First-principles data

At the DFT-HSE06 level, magnesium replacing silicon in zinc-blende Ge₀.₅Si₀.₅ (ordered model, neutral, 2 unpaired electrons) (remark: rough, as its electronic state depends on the k-points) shows a distance from Mg to Ge (the nearest Ge) of 2.55 Å, a stretching force constant between Mg and Ge (the nearest Ge) of 5.4 eV/Å², a distance from Mg to Ge (the 2nd to 4th nearest Ge) of 2.57 Å and a stretching force constant between Mg and Ge (the 2nd to 4th nearest Ge) of 4.1 eV/Å².